PBE+D3(BJ) run on ReMo3S5Se3 (Pm, monoclinic) finished: density = 6.668 g/cm³, mean distance to the nearest neighbour = 2.424 Å, lattice constant a = 5.519 Å, lattice constant b = 3.188 Å, lattice constant c = 12.33 Å, β of the conventional cell = 90.14 °
PBE run on sodium bismuth zirconium oxide (NaBiZr2O6) (C2/m, monoclinic) finished: density = 4.917 g/cm³, mean distance to the nearest neighbour = 2.072 Å, lattice constant a = 11.31 Å, lattice constant b = 5.794 Å, lattice constant c = 5.722 Å, β of the conventional cell = 113.1 °
r²SCAN+D3(BJ) run on TeSe (C2, monoclinic) finished: density = 5.635 g/cm³, mean distance to the nearest neighbour = 2.606 Å, lattice constant a = 13.33 Å, lattice constant b = 4.398 Å, lattice constant c = 7.566 Å, β of the conventional cell = 124.6 °
PBEsol run on TiSnSi2O8 (P3m1, trigonal) finished: density = 2.264 g/cm³, mean distance to the nearest neighbour = 1.655 Å, lattice constant a = 5.669 Å, lattice constant c = 9.242 Å, mean distance from Si to its 4 nearest neighbours = 1.620 Å, mean distance from Sn to its 4 nearest neighbours = 1.897 Å
PBEsol run on Ta3NbSe16I2 (F222, orthorhombic) finished: density = 6.297 g/cm³, mean distance to the nearest neighbour = 2.523 Å, lattice constant a = 12.76 Å, lattice constant b = 13.31 Å, lattice constant c = 13.37 Å, mean distance from Ta to its 8 nearest neighbours = 2.646 Å
PBEsol run on Ga2Al2SbAs3 (P3m1, trigonal) finished: density = 4.624 g/cm³, mean distance to the nearest neighbour = 2.481 Å, lattice constant a = 4.082 Å, lattice constant c = 13.44 Å, mean distance from Sb to its 4 nearest neighbours = 2.596 Å, mean distance from As to its 4 nearest neighbours = 2.479 Å
PBEsol run on GeSiO4 (C2221, orthorhombic) finished: density = 2.947 g/cm³, mean distance to the nearest neighbour = 1.666 Å, lattice constant a = 10.00 Å, lattice constant b = 10.01 Å, lattice constant c = 7.415 Å, mean distance from Ge to its 4 nearest neighbours = 1.750 Å
PBE run on Cs2HI (P4/mbm, tetragonal) finished: density = 3.662 g/cm³, mean distance to the nearest neighbour = 3.316 Å, lattice constant a = 9.021 Å, lattice constant c = 4.388 Å, mean distance from H to its 4 nearest neighbours = 3.087 Å
PBEsol run on yttrium scandium gallium nitride (Y2Sc2Ga3N7) (Imm2, orthorhombic) finished: density = 5.966 g/cm³, mean distance to the nearest neighbour = 2.166 Å, lattice constant a = 3.157 Å, lattice constant b = 4.631 Å, lattice constant c = 21.89 Å, mean distance from Ga to its 6 nearest neighbours = 2.207 Å
r2SCAN run on Ca2TiSnO6 (R3) finished: density = 4.431 g/cm³, mean distance to the nearest neighbour = 2.044 Å, lattice constant a = 5.420 Å, lattice constant c = 15.14 Å, mean distance from Ti to its 6 nearest neighbours = 1.999 Å, mean distance from Sn to its 6 nearest neighbours = 2.086 Å
PBE+D3(BJ) run on Bi4S4Br3Cl (Pm, monoclinic) finished: density = 6.486 g/cm³, mean distance to the nearest neighbour = 2.758 Å, lattice constant a = 8.100 Å, lattice constant b = 4.038 Å, lattice constant c = 9.702 Å, β of the conventional cell = 90.37 °
PBE run on zirconium tungsten oxide (ZrWO4) (Pc, monoclinic) finished: density = 8.338 g/cm³, mean distance to the nearest neighbour = 2.056 Å, lattice constant a = 5.085 Å, lattice constant b = 5.066 Å, lattice constant c = 5.367 Å, β of the conventional cell = 102.4 °